{"compound": "the reaction Mo((CH3)3CN)2(CH3NCH2)(N(CH3)2)* → Mo((CH3)3CN)2(N(CH3)2)* + CH3NCH2* on Mo(321)", "method": "RPBE//rev-vdW-DF2", "activation energy from the adsorbed reactant [eV]": 0.36}
{"compound": "the reaction CH2CH* → CH2C* + H* on Ru(10-15)", "method": "r2SCAN+rVV10//rev-vdW-DF2", "remark": "the same calculation in rev-vdW-DF2 missed its lab check", "activation energy from the adsorbed reactant [eV]": 0.34}